Task: estimate the rev-vdW-DF2 result for the reaction Sc(Me-amd)Cp2(g) + SiH4(g) → ScSi(s) + 5/2 CpH(g) + 3/2 HCN(g) + 13/4 H2(g) + 1/4 N2(g) (Me-amd: N,N'-dimethylacetamidinate) (remark: this method missed its lab check, putting depositions too far uphill).
Answer: electronic reaction energy ΔEr 5.86 eV, ΔG at 200 °C with each gas at 1 bar 1.70 eV, ΔG at 300 °C with each gas at 1 bar 0.96 eV and ΔG at 400 °C with each gas at 1 bar 0.22 eV

Task: estimate the r²SCAN+rVV10//rev-vdW-DF2 result for the reaction ZrCpCl3(g) + 7 Al(C2H5)3(g) → ZrAl3(s) + Al(C2H5)2Cp(g) + 3 AlCl(g) + 19 C2H4(g) + 19/2 H2(g) (remark: this method missed its lab check, putting depositions too far uphill).
Answer: electronic reaction energy ΔEr 24.61 eV, ΔG at 200 °C with each gas at 1 bar 6.69 eV, ΔG at 300 °C with each gas at 1 bar 3.54 eV and ΔG at 400 °C with each gas at 1 bar 0.42 eV

Q: What does optB88-vdW//rev-vdW-DF2 give for the reaction Ni(acac)2(g) + 4/3 Al(CH3)3(g) → Ni(s) + 4/3 Al(acac)(CH3)2(g) + 2/3 CH3C(CH2)OH(g) + 7/6 C2H4(g) + 1/3 CO2(g) (acac: acetylacetonate) (remark: this method missed its lab check, putting depositions too far uphill)?
A: The electronic reaction energy ΔEr is -1.94 eV, the ΔG at 200 °C with each gas at 1 bar is -2.71 eV, the ΔG at 300 °C with each gas at 1 bar is -2.86 eV and the ΔG at 400 °C with each gas at 1 bar is -3.01 eV.

Q: What does RPBE//rev-vdW-DF2 give for the reaction 3 WOF4(g) + 3/2 CH3CH(CH3)OH(g) → W(s) + 2 WF6(g) + 9/2 CO(g) + 6 H2(g) (remark: this method missed its lab check, putting depositions too far uphill)?
A: The electronic reaction energy ΔEr is 9.61 eV, the ΔG at 200 °C with each gas at 1 bar is 3.27 eV, the ΔG at 300 °C with each gas at 1 bar is 2.24 eV and the ΔG at 400 °C with each gas at 1 bar is 1.20 eV.

Task: estimate the optB88-vdW//rev-vdW-DF2 result for the reaction Ru(cod)(CO)3(g) + 9/16 chd(g) → Ru(s) + 0.9062 cod(g) + 15/16 C6H6(g) + 3/2 CO2(g) (chd: 1,3-cyclohexadiene, cod: 1,5-cyclooctadiene) (remark: this method missed its lab check, putting depositions too far uphill).
Answer: electronic reaction energy ΔEr -1.14 eV, ΔG at 200 °C with each gas at 1 bar -2.23 eV, ΔG at 300 °C with each gas at 1 bar -2.45 eV and ΔG at 400 °C with each gas at 1 bar -2.67 eV

Task: estimate the optB88-vdW//rev-vdW-DF2 result for the reaction 3 MoO2Br2(g) + 4 NH3(g) → Mo(s) + 2 MoOBr3(g) + 2 H2(g) + 2 N2(g) + 4 H2O(g) (remark: this method missed its lab check, putting depositions too far uphill).
Answer: electronic reaction energy ΔEr 3.96 eV, ΔG at 200 °C with each gas at 1 bar 1.39 eV, ΔG at 300 °C with each gas at 1 bar 0.96 eV and ΔG at 400 °C with each gas at 1 bar 0.52 eV

Task: estimate the r²SCAN+rVV10//rev-vdW-DF2 result for the reaction Zr(CH3)2Cp2(g) + 2 SiH3N(CH3)2(g) → ZrSi2(s) + 2 CH3NCH2(g) + 6 C2H4(g) (remark: this method missed its lab check, putting depositions too far uphill).
Answer: electronic reaction energy ΔEr 4.41 eV, ΔG at 200 °C with each gas at 1 bar 0.79 eV, ΔG at 300 °C with each gas at 1 bar 0.03 eV and ΔG at 400 °C with each gas at 1 bar -0.72 eV

Task: estimate the RPBE//rev-vdW-DF2 result for the reaction Ir(CH2CHCH2)3(g) → Ir(s) + 3 CH2CCH2(g) + 3/2 H2(g) (remark: this method missed its lab check, putting depositions too far uphill).
Answer: electronic reaction energy ΔEr 2.78 eV, ΔG at 200 °C with each gas at 1 bar -0.44 eV, ΔG at 300 °C with each gas at 1 bar -1.00 eV and ΔG at 400 °C with each gas at 1 bar -1.55 eV

Task: estimate the RPBE//rev-vdW-DF2 result for the reaction 23/2 NiAl(s) + Ni(iPr-amd)2(g) → 5/2 Ni5Al3(s) + 4 AlN(s) + 15/2 C(s) + 17/2 CH4(g) (iPr-amd: N,N'-diisopropylacetamidinate) (remark: this method missed its lab check, putting depositions too far uphill).
Answer: electronic reaction energy ΔEr -11.65 eV, ΔG at 200 °C with each gas at 1 bar -16.52 eV, ΔG at 300 °C with each gas at 1 bar -17.37 eV and ΔG at 400 °C with each gas at 1 bar -18.20 eV

Task: estimate the optB88-vdW//rev-vdW-DF2 result for the reaction 1/2 [Al(N(CH3)2)3]2(g) + 1/4 [CuCl]4(g) → Cu(s) + Al(N(CH3)2)2Cl(g) + CH3NCH2(g) + 1/2 H2(g) (remark: this method missed its lab check, putting depositions too far uphill).
Answer: electronic reaction energy ΔEr 1.23 eV, ΔG at 200 °C with each gas at 1 bar -0.35 eV, ΔG at 300 °C with each gas at 1 bar -0.64 eV and ΔG at 400 °C with each gas at 1 bar -0.93 eV

Task: estimate the rev-vdW-DF2 result for the reaction Co(tmeda)Cl2(g) + 2/7 (CH3)2NNH2(g) → Co(s) + 6/7 tmeda(g) + 1/7 CH3N(CH3)CHCHN(CH3)CH3(g) + 4/7 HCN(g) + 2 HCl(g) (tmeda: tetramethylethylenediamine) (remark: this method missed its lab check, putting depositions too far uphill).
Answer: electronic reaction energy ΔEr 1.61 eV, ΔG at 200 °C with each gas at 1 bar -0.27 eV, ΔG at 300 °C with each gas at 1 bar -0.59 eV and ΔG at 400 °C with each gas at 1 bar -0.91 eV

Task: estimate the rev-vdW-DF2 result for the reaction 5 TiI4(g) + 32 SiHCl3(g) → Ti5Si3(s) + 9 SiCl4(g) + 20 SiCl3I(g) + 16 H2(g) (remark: this method missed its lab check, putting depositions too far uphill).
Answer: electronic reaction energy ΔEr 4.63 eV, ΔG at 200 °C with each gas at 1 bar 1.50 eV, ΔG at 300 °C with each gas at 1 bar 0.98 eV and ΔG at 400 °C with each gas at 1 bar 0.44 eV

Task: estimate the optB88-vdW//rev-vdW-DF2 result for the reaction 2 Ni(CH2CHCH2)Cp(g) + 7 Al(C2H5)3(g) → Ni2Al3(s) + 2 Al(CH2CHCH2)(C2H5)2(g) + 2 AlCp(g) + 17 C2H4(g) + 17/2 H2(g) (remark: this method missed its lab check, putting depositions too far uphill).
Answer: electronic reaction energy ΔEr 12.19 eV, ΔG at 200 °C with each gas at 1 bar -2.66 eV, ΔG at 300 °C with each gas at 1 bar -5.26 eV and ΔG at 400 °C with each gas at 1 bar -7.83 eV

Task: estimate the RPBE//rev-vdW-DF2 result for the reaction 1/2 [CoCl2]2(g) + 22/3 SiH2Cl2(g) → CoSi2(s) + 2/3 SiCl4(g) + 14/3 SiHCl3(g) + 5 H2(g) (remark: this method missed its lab check, putting depositions too far uphill).
Answer: electronic reaction energy ΔEr -3.04 eV, ΔG at 200 °C with each gas at 1 bar -3.83 eV, ΔG at 300 °C with each gas at 1 bar -3.95 eV and ΔG at 400 °C with each gas at 1 bar -4.09 eV

Q: What does r²SCAN+rVV10//rev-vdW-DF2 give for the reaction 5 MoH2Cp2(g) + 3 SiCl4(g) + 28/3 H2(g) → Mo5Si3(s) + 50/3 CH3CCH(g) + 12 HCl(g) (remark: this method missed its lab check, putting depositions too far uphill)?
A: The electronic reaction energy ΔEr is 28.74 eV, the ΔG at 200 °C with each gas at 1 bar is 17.30 eV, the ΔG at 300 °C with each gas at 1 bar is 14.87 eV and the ΔG at 400 °C with each gas at 1 bar is 12.47 eV.

Task: estimate the r²SCAN+rVV10//rev-vdW-DF2 result for the reaction Ni(acac)2(g) + 2 SiH2Cl2(g) → NiSi(s) + 2 Hacac(g) + SiCl2(g) + 2 HCl(g) (Hacac: acetylacetone (enol), acac: acetylacetonate) (remark: this method missed its lab check, putting depositions too far uphill).
Answer: electronic reaction energy ΔEr 1.90 eV, ΔG at 200 °C with each gas at 1 bar 0.42 eV, ΔG at 300 °C with each gas at 1 bar 0.12 eV and ΔG at 400 °C with each gas at 1 bar -0.18 eV

Q: What does RPBE//rev-vdW-DF2 give for the reaction Ti(N(CH3)2)4(g) + 4 SiH2I2(g) → TiSi2(s) + 2 SiI4(g) + 2 HN(CH3)2(g) + 2 CH3NCH2(g) + 4 H2(g) (remark: this method missed its lab check, putting depositions too far uphill)?
A: The electronic reaction energy ΔEr is 1.99 eV, the ΔG at 200 °C with each gas at 1 bar is -0.99 eV, the ΔG at 300 °C with each gas at 1 bar is -1.55 eV and the ΔG at 400 °C with each gas at 1 bar is -2.12 eV.

Q: What does RPBE//rev-vdW-DF2 give for the reaction 2 Cu(s) + Cu(P(CH3)3)Cp(g) → Cu3P(s) + 9/2 C(s) + 7/2 CH4(g) (remark: this method missed its lab check, putting depositions too far uphill)?
A: The electronic reaction energy ΔEr is -2.76 eV, the ΔG at 200 °C with each gas at 1 bar is -4.25 eV, the ΔG at 300 °C with each gas at 1 bar is -4.53 eV and the ΔG at 400 °C with each gas at 1 bar is -4.79 eV.

Task: estimate the r²SCAN+rVV10//rev-vdW-DF2 result for the reaction Ti(N(CH3)2)3Cp(g) + 1/3 Si3H8(g) → TiSi(s) + 3 CH3NCH2(g) + 5/2 C2H4(g) + 1/3 H2(g) (remark: this method missed its lab check, putting depositions too far uphill).
Answer: electronic reaction energy ΔEr 4.45 eV, ΔG at 200 °C with each gas at 1 bar 0.87 eV, ΔG at 300 °C with each gas at 1 bar 0.18 eV and ΔG at 400 °C with each gas at 1 bar -0.51 eV

Q: What does optB88-vdW//rev-vdW-DF2 give for the reaction Co(tmeda)Cl2(g) → Co(s) + 5/2 C(s) + N2(g) + 7/2 CH4(g) + 2 HCl(g) (tmeda: tetramethylethylenediamine) (remark: this method missed its lab check, putting depositions too far uphill)?
A: The electronic reaction energy ΔEr is -0.87 eV, the ΔG at 200 °C with each gas at 1 bar is -5.16 eV, the ΔG at 300 °C with each gas at 1 bar is -5.92 eV and the ΔG at 400 °C with each gas at 1 bar is -6.67 eV.

Q: What does RPBE//rev-vdW-DF2 give for the reaction Ru(acac)2(CO)2(g) + Al(CH3)3(g) → RuAl(s) + 9/4 CHCCCH(g) + 6 CO(g) + 37/4 H2(g) (acac: acetylacetonate) (remark: this method missed its lab check, putting depositions too far uphill)?
A: The electronic reaction energy ΔEr is 16.76 eV, the ΔG at 200 °C with each gas at 1 bar is 4.23 eV, the ΔG at 300 °C with each gas at 1 bar is 2.11 eV and the ΔG at 400 °C with each gas at 1 bar is -0.02 eV.

Task: estimate the optB88-vdW//rev-vdW-DF2 result for the reaction MoBr4(g) + 3/2 Si2H6(g) → MoSi2(s) + SiBr4(g) + 9/2 H2(g) (remark: this method missed its lab check, putting depositions too far uphill).
Answer: electronic reaction energy ΔEr -3.49 eV, ΔG at 200 °C with each gas at 1 bar -4.75 eV, ΔG at 300 °C with each gas at 1 bar -4.97 eV and ΔG at 400 °C with each gas at 1 bar -5.21 eV

Task: estimate the RPBE//rev-vdW-DF2 result for the reaction 5 Ni(CH2CHCH2)Cp(g) + 8 AlI3(g) + 5/2 H2(g) → Ni5Al3(s) + 5 AlCp(g) + 5 C2H2(g) + 12 I2(g) + 5 CH4(g) (remark: this method missed its lab check, putting depositions too far uphill).
Answer: electronic reaction energy ΔEr 23.59 eV, ΔG at 200 °C with each gas at 1 bar 16.04 eV, ΔG at 300 °C with each gas at 1 bar 14.54 eV and ΔG at 400 °C with each gas at 1 bar 13.06 eV

Q: What does RPBE//rev-vdW-DF2 give for the reaction Hf(CH3)2Cp2(g) + SiH3N(CH3)2(g) → HfSi(s) + 2 CpH(g) + HN(CH3)2(g) + 1/2 C2H4(g) + CH4(g) (remark: this method missed its lab check, putting depositions too far uphill)?
A: The electronic reaction energy ΔEr is 0.03 eV, the ΔG at 200 °C with each gas at 1 bar is -1.47 eV, the ΔG at 300 °C with each gas at 1 bar is -1.81 eV and the ΔG at 400 °C with each gas at 1 bar is -2.13 eV.